Calculated properties

Task: estimate the ωB97M-V//ωB97X-D3(BJ) result for gaseous GeBr3⁺ (cation of: tribromogermyl radical).
Answer: ground-state spin multiplicity 1